Computed values

amorphous gallium-zinc oxide (1:1 Ga:Zn), O atom (bonded to 1 Ga and 2 Zn; 3.76 Å from the defect) at an O vacancy (charge 0; the missing O was bonded to 1 Ga and 3 Zn; nearest metals Zn at 1.4 Å, Zn at 1.8 Å, Zn at 2.1 Å, Ga at 2.2 Å and Ga at 3.5 Å)
functional: LAK on r2SCAN geometries
remark: such values missed their lab check; a learned potential made the glass
¹⁷O quadrupole coupling C_Q (eQV_zz/h): 4.70 MHz

amorphous In-Ga oxide (In:Ga = 1:2), O atom (bonded to 2 In and 2 Ga; 3.32 Å from the defect) at interstitial H (charge -1; as a hydroxyl; nearest metals Ga at 2.5 Å, Ga at 2.6 Å, In at 2.9 Å, In at 3.1 Å and Ga at 3.3 Å)
functional: HSE06 on r2SCAN geometries
remark: such values missed their lab check; a learned potential made the glass; it may ionize in a larger cell; metals trap two of the electrons, and in HSE06 such forms are almost never as stable as charge +1
¹⁷O quadrupole coupling C_Q (eQV_zz/h): -2.28 MHz

a-Ga2O3, O atom (bonded to 3 Ga; 3.91 Å from the defect) at an O vacancy holding one H (charge +1; as H on metal; the missing O was bonded to 3 Ga; nearest metals Ga at 1.7 Å, Ga at 1.9 Å, Ga at 2.3 Å, Ga at 3.0 Å and Ga at 3.7 Å)
functional: LAK on r2SCAN geometries
remark: such values missed their lab check; a learned potential made the glass
¹⁷O quadrupole coupling C_Q (eQV_zz/h): 4.29 MHz

amorphous indium-gallium oxide (1:1 In:Ga), O atom (bonded to 3 Ga; 1.52 Å from the defect) at an O vacancy (charge +2; the missing O was bonded to 1 In and 2 Ga; nearest metals Ga at 1.7 Å, Ga at 1.8 Å, In at 2.1 Å, Ga at 2.9 Å and Ga at 3.2 Å)
functional: LAK on r2SCAN geometries
remark: such values missed their lab check; a learned potential made the glass; includes a lasting rearrangement of the glass
¹⁷O quadrupole coupling C_Q (eQV_zz/h): 4.20 MHz

amorphous InGaZnO_x (In/Ga/Zn molar ratio 3/1/1), O atom (bonded to 3 In and 1 Zn; 3.62 Å from the defect) at interstitial H (charge +1; as a hydroxyl; nearest metals Zn at 2.4 Å, In at 2.6 Å, In at 2.7 Å, In at 2.8 Å and In at 3.4 Å)
functional: HSE06 on r2SCAN geometries
remark: such values missed their lab check; a learned potential made the glass
¹⁷O quadrupole coupling C_Q (eQV_zz/h): -2.11 MHz

amorphous Ga-Zn oxide (Ga:Zn = 5:1), O atom (bonded to 3 Ga; 3.24 Å from the defect) at an O vacancy (charge 0; the missing O was bonded to 3 Ga; nearest metals Ga at 1.5 Å, Ga at 1.6 Å, Ga at 2.1 Å, Ga at 3.6 Å and Ga at 3.7 Å)
functional: LAK on r2SCAN geometries
remark: such values missed their lab check; a learned potential made the glass
¹⁷O quadrupole coupling C_Q (eQV_zz/h): 5.20 MHz

amorphous In-Ga-Zn oxide (In:Ga:Zn = 1:4:1), O atom (bonded to 2 In and 1 Ga at 1.82 to 2.12 Å), defect-free, quenched sample 8
functional: HSE06 on r2SCAN geometries
remark: such values missed their lab check; a learned potential made the glass
¹⁷O quadrupole coupling C_Q (eQV_zz/h): 5.37 MHz

amorphous InGaZnO_x (In/Ga/Zn molar ratio 2/3/1), O atom (bonded to 2 Ga and 1 Zn; 3.04 Å from the defect) at an O vacancy with one H 2.6 Å away (charge -1; as H on metal; the missing O was bonded to 3 In; the metals nearest to the vacant site are In at 1.5 Å, In at 2.0 Å, In at 2.3 Å, Ga at 3.1 Å and Zn at 3.2 Å)
functional: HSE06 on r2SCAN geometries
remark: such values missed their lab check; a learned potential made the glass; metals trap two of the electrons, and in HSE06 such forms are almost never as stable as charge +1
¹⁷O quadrupole coupling C_Q (eQV_zz/h): 5.94 MHz